DFT results

Calculations on Ta6Ga5 in P63/mmc (r2SCAN structure) with r2SCAN with spin–orbit coupling + Boltzmann transport with a constant relaxation time (remark: the same calculation in r2SCAN missed its lab check on Hall coefficients for a constant mean free path) yield an ordinary Hall coefficient for B ∥ a and ω_cτ ≪ 1 at 295 K (R_H < 0 for electrons) of 8.68 ×10⁻¹⁰ m³/C, a low-field ordinary R_H (295 K, H ∥ c) of 5.20 ×10⁻¹⁰ m³/C and a direction-averaged ordinary low-field Hall coefficient R_H at 295 K (negative for electrons) of 7.52 ×10⁻¹⁰ m³/C.
With LAK + Boltzmann transport with a constant mean free path, we obtain for HfP2 in Pnma (r2SCAN structure, axes b < a < c) (remark: the same calculation in r2SCAN missed its lab check; the mean Hall coefficient's sign depends on the scattering that is assumed; so anisotropic that a polycrystal's value can lie far from the mean) an ordinary Hall coefficient for B ∥ a and ω_cτ ≪ 1 at 295 K (R_H < 0 for electrons) of 34.4 ×10⁻¹⁰ m³/C, a low-field ordinary Hall constant at 295 K for a field applied along the b direction (positive if hole-like) of -30.9 ×10⁻¹⁰ m³/C, a low-field ordinary R_H (295 K, H ∥ c) of 11.8 ×10⁻¹⁰ m³/C and a direction-averaged ordinary low-field Hall coefficient R_H at 295 K (negative for electrons) of 5.09 ×10⁻¹⁰ m³/C.
With HSE06 + Boltzmann transport with a constant mean free path, we obtain for C15 LaIr2 (at the r2SCAN equilibrium geometry) (remark: the same calculation in r2SCAN missed its lab check) an ordinary low-field Hall coefficient R_H at 295 K (negative for electrons) of -3.79 ×10⁻¹⁰ m³/C.
With r2SCAN + Boltzmann transport with a constant relaxation time, we obtain for tetragonal Cr2B in I4/mcm (at the r2SCAN equilibrium geometry) (remark: this method missed its lab check on Hall coefficients for a constant mean free path; the lattice has imaginary phonons at 295 K in one or more functionals; a component's sign depends on the scattering that is assumed; so anisotropic that a polycrystal's value can lie far from the mean) an ordinary Hall coefficient for B ∥ a and ω_cτ ≪ 1 at 295 K (R_H < 0 for electrons) of -2.78 ×10⁻¹⁰ m³/C, a low-field ordinary R_H (295 K, H ∥ c) of -2.29 ×10⁻¹⁰ m³/C and a direction-averaged ordinary low-field Hall coefficient R_H at 295 K (negative for electrons) of -2.62 ×10⁻¹⁰ m³/C.
Calculations on orthorhombic YNiIn2 in Cmcm (r2SCAN-optimized geometry with lattice parameters a < c < b) with PBEsol + Boltzmann transport with a constant mean free path (remark: the same calculation in r2SCAN missed its lab check) yield an ordinary Hall coefficient for B ∥ a and ω_cτ ≪ 1 at 295 K (R_H < 0 for electrons) of 2.76 ×10⁻¹⁰ m³/C, a low-field ordinary Hall constant at 295 K for a field applied along the b direction (positive if hole-like) of 5.17 ×10⁻¹⁰ m³/C, a low-field ordinary R_H (295 K, H ∥ c) of 3.09 ×10⁻¹⁰ m³/C and a direction-averaged ordinary low-field Hall coefficient R_H at 295 K (negative for electrons) of 3.67 ×10⁻¹⁰ m³/C.
With LAK + Boltzmann transport with a constant relaxation time, we obtain for LiPd2Tl in I4/mmm (r2SCAN structure) (remark: the same calculation in r2SCAN missed its lab check on Hall coefficients for a constant mean free path; the mean Hall coefficient's sign depends on the scattering that is assumed; so anisotropic that a polycrystal's value can lie far from the mean) an ordinary Hall coefficient for B ∥ a and ω_cτ ≪ 1 at 295 K (R_H < 0 for electrons) of -0.998 ×10⁻¹⁰ m³/C, a low-field ordinary R_H (295 K, H ∥ c) of 0.707 ×10⁻¹⁰ m³/C and a direction-averaged ordinary low-field Hall coefficient R_H at 295 K (negative for electrons) of -0.430 ×10⁻¹⁰ m³/C.
With r2SCAN + Boltzmann transport with a constant mean free path, we obtain for NiAs-type PtSb in P63/mmc (at the r2SCAN equilibrium geometry) (remark: this method missed its lab check) an ordinary Hall coefficient for B ∥ a and ω_cτ ≪ 1 at 295 K (R_H < 0 for electrons) of -1.10 ×10⁻¹⁰ m³/C, a low-field ordinary R_H (295 K, H ∥ c) of -2.32 ×10⁻¹⁰ m³/C and a direction-averaged ordinary low-field Hall coefficient R_H at 295 K (negative for electrons) of -1.51 ×10⁻¹⁰ m³/C.
With RPBE + Boltzmann transport with electron-phonon scattering, we obtain for L1₁-ordered PtCu (remark: the same calculation in r2SCAN missed its lab check on Hall coefficients for a constant mean free path; so anisotropic that a polycrystal's value can lie far from the mean) an ordinary Hall coefficient for B ∥ a and ω_cτ ≪ 1 at 295 K (R_H < 0 for electrons) of 0.239 ×10⁻¹⁰ m³/C, a low-field ordinary R_H (295 K, H ∥ c) of 1.87 ×10⁻¹⁰ m³/C, a direction-averaged ordinary low-field Hall coefficient R_H at 295 K (negative for electrons) of 0.782 ×10⁻¹⁰ m³/C and a 295 K Hall mobility calculated from directional means (phonon scattering only) of 21 cm² V⁻¹ s⁻¹.